Calculated properties

formula & symmetry & functional & calculated Eg^dir [eV] \\
\hline
ordered Cd0.5Hg0.5O & R-3m & WC & 0.441 \\